DFT-PBEsol gives a Ca substitutional on Zn in GaInO4Zn [R3m] (1 of 4 replaced) a calculated width of the largest electronic gap close to E_F of 1.470 eV and a calculated energy gap between occupied and unoccupied states of 1.470 eV. Experimentally, undoped GaInO4Zn (R-3m) has a band gap of 3.5 eV (single crystal).

DFT-HSE06 predicts that a thin film exposing the (100) face of AuCaZn3 (roughly 8 Å in thickness, outermost Au sites occupied by Pt) has a work function of 3.21 eV.

HSEsol predicts that a 2D form of O8P2W [P-3m1] (N = 2 layers) has a calculated electronic band gap of 2.88 eV.

DFT-PBEsol predicts that a neutral W antisite on the Mo site in a sheet of MoSe2Te2W (supercell of 36 atoms) has a VBM depth below vacuum of 4.94 eV.